amorphous indium gallium zinc oxide with an atomic ratio of In:Ga:Zn = 1:3:6, O atom (bonded to 1 In, 1 Ga and 2 Zn; 2.99 Å from the defect) at interstitial H (charge -1; as H on metal; nearest metals Ga at 1.6 Å, Zn at 2.1 Å, In at 2.7 Å, Zn at 3.2 Å and Ga at 3.3 Å) by r2SCAN (remark: such values missed their lab check; a learned potential made the glass; usually not the lowest form at this charge; includes a lasting rearrangement of the glass) → quadrupole coupling C_Q of ¹⁷O -3.48 MHz, field-gradient asymmetry η 0.78
ligand dissociation step Al(C$_{2}$H$_{5}$)(acac)(ad) → Al(C$_{2}$H$_{5}$)(ad) + acac(ad) on the Al/Co-terminated (110) face of CoAl, acac: acetylacetonate by rev-vdW-DF2 (remark: this method missed its lab check; the program warned about an electronic state; the saddle has no imaginary mode on a rigid slab; DFT didn't follow the whole path) → activation barrier from the adsorbed reactant 0.79 eV
the gas-phase dissociation SiH3(iPr-amd) → SiH3 + iPr-amd, iPr-amd: N,N'-diisopropylacetamidinato by PBE0-D3(BJ)//ωB97X-D3(BJ) (remark: not checked against measurements) → bond dissociation energy at 0 K 3.72 eV
fluorinated m-HfO$_{2}$(-111) (18.3 F/nm²), one impact of a neutral 25 eV F atom, incident along the normal, on a line that passes 1.14 Å from F 1.0 Å above the top and 1.30 Å from Hf 0.5 Å below the top, slab at 0 K, at the moment of the greatest force on the projectile by r2SCAN+rVV10 on r2SCAN geometries (remark: not checked against measurements; one trajectory, not a mean) → potential energy (relative to the slab at rest and the projectile far away) 11.36 eV
pair of neutral Se and La atoms in vacuum, zero of energy at infinitely separated atoms, lowest electronic state obtained by scalar-relativistic Hartree-Fock (remark: not checked against measurements) → interaction energy (0.3 Å apart) 11116.8 eV, interaction energy (0.35 Å apart) 7560.0 eV, interaction energy (0.4 Å apart) 5185.6 eV, interaction energy (0.45 Å apart) 3666.7 eV, interaction energy (0.5 Å apart) 2685.4 eV, interaction energy (0.6 Å apart) 1546.7 eV
otherwise clean Si(001)-2×1, strained by +1.5% in its plane, reaction SiH2Cl* → SiH2* + Cl* (decomposition of an adsorbed fragment; the group's Cl moves to a surface Si atom that is three or more bonds from its site, and its Si atom bonds to a surface Si atom that is two bonds from its site) at the two atoms of one dimer (Si-SiH2Cl and Si-Cl), 2.44 nm² cell by r2SCAN+rVV10 (remark: not checked against measurements; a bare dimer is flat rather than buckled in some state; on this stretched face a flat dimer may be lower; the path was followed in a higher electronic state) → reaction energy -0.79 eV
gas-phase dissociative ionization e⁻ + GaMe(NMe3) → Ga(NMe3) + CH3⁺ + 2 e⁻ by ωB97M-V//ωB97X-D3(BJ) (remark: not checked against measurements) → thermochemical threshold energy at 0 K 12.42 eV
amorphous indium gallium zinc oxide with an atomic ratio of In:Ga:Zn = 3:2:1, O atom (bonded to 3 In and 1 Zn; 3.00 Å from the defect) at an O vacancy holding one H (charge +1; as H on metal; the missing O was bonded to 2 In and 2 Ga; nearest metals In at 2.0 Å, Ga at 2.3 Å, In at 2.3 Å, Ga at 2.4 Å and In at 2.9 Å) by r2SCAN (remark: not checked against measurements; a learned potential made the glass; without the cell's charged background, about 0.2 eV higher per unit of positive charge; with the core hole its sign may differ) → initial-state O 1s binding-energy shift (relative to its element's mean in the defect-free film) 0.16 eV, initial-state O 1s binding-energy shift (relative to the same atom without the defect) 0.01 eV